Calculated properties

According to r²SCAN, ordered Cd0.75Zn0.25S (R-3m) has an optical transition energy (median) of 5.057 eV.
At the rev-vdW-DF2 level, tetraiodosilane (SiI4) (I-43m) shows an optical transition energy (median) of 5.904 eV.
According to HSE06+BSE, Mg2ZnGeO4 (C2/m) has an optical transition energy (median) of 6.928 eV.
According to r2SCAN+D3(BJ), HgBrI (Cmc2_1) (external pressure of 1 GPa) has an optical transition energy (median) of 5.738 eV.